B<sub>2</sub>Os<sub>3</sub>Y in P6/mmm
functional: HSE12s
theoretical bandgap energy: 0.0 eV
experiment: B2Os3Y (orthorhombic): band gap 0 eV (a metal, no gap)